Computed values

* AsIn2Se(1 0 0) (space group P4/mmm, no. 123): r²SCAN surface energy 0.45 J/m²
* SnSb2 (space group P4/mmm), (001) surface: r²SCAN+rVV10 surface energy 0.50 J/m²
* Ag2As2GaNbO10(0 0 1) (space group Pna2_1, no. 33): r²SCAN+rVV10 surface energy 0.90 J/m²
* Nb5ReNi2B6 (space group Amm2), (001) surface, no spin: r²SCAN surface energy 3.23 J/m²
* Ba6O21SbTlZr6(21-31) (space group R-3, no. 148): r²SCAN surface energy 1.13 J/m²
* LiHf2Co2CuSn2 (space group R3m), (01-18) surface, no spin: r²SCAN (remark: may be polar) surface energy 1.63 J/m²
* RuO2 (space group P42/mnm), (110) surface: r²SCAN surface energy 1.25 J/m²
* ScBr3 (space group P63/mcm), (10-10) surface: r²SCAN+rVV10 surface energy 0.10 J/m²